DFT results

We ran r2SCAN on YAG (YAG) and found that its strongest Raman line is 783 cm-1, its strongest Raman line percent of area is 18, its strongest Raman line efficiency is 11 ×10⁻⁹ per cm per sr, its total Raman efficiency is 62 ×10⁻⁹ per cm per sr and its mean electronic permittivity is 3.40. Measurements on it find an electronic permittivity of 3.5 (garnet).
When Ba4AlSbO8 (Cmmm) (at 600 K) is calculated with r2SCAN, the lattice thermal conductivity (a) is 2.7 W/(m K), the lattice thermal conductivity (b) is 2.2 W/(m K) and the lattice thermal conductivity (c) is 2.7 W/(m K).
We ran r²SCAN+rVV10 and r²SCAN on Na2HPO3·5H2O (Pmn2_1) and found that its largest shear thickness coupling k2 is 3.1 %, its largest clamped film e31f is 0.07 C/m² and its largest harvesting figure is 0.13 GPa.
We ran r2SCAN on cubic sodium chlorate and found that its strongest infrared line is 970 cm-1, its strongest infrared line's intensity is 839 km/mol, its total infrared intensity is 1577 km/mol and its highest polar longitudinal frequency is 1036 cm-1.
When Ba2VS3F2 (Pnma) is calculated with r²SCAN and HSE06, the highest polar longitudinal frequency is 527 cm-1.
When electron carriers in Na2B2O4(OH)4·6H2O (P-1) is calculated with HSE06 + spin-orbit coupling, the Seebeck coefficient at 600 K (doping 1e+18 per cm³) is -678 μV/K, the Seebeck coefficient at 600 K (doping 1e+19 per cm³) is -480 μV/K, the Seebeck coefficient at 600 K (doping 1e+20 per cm³) is -284 μV/K and the Seebeck coefficient at 600 K (doping 1e+21 per cm³) is -106 μV/K.
When BaSiAs2 (I-42d) is calculated with r²SCAN+rVV10 and r²SCAN (remark: signs depend on the cell's orientation), the piezoelectric stress coefficient (e14) is 0.14 C/m² and the piezoelectric stress coefficient (e36) is 0.65 C/m².
When pyrite-type SiN2 is calculated with r2SCAN, the strongest infrared line is 634 cm-1, the strongest infrared line's intensity is 2328 km/mol, the total infrared intensity is 2852 km/mol and the highest polar longitudinal frequency is 912 cm-1.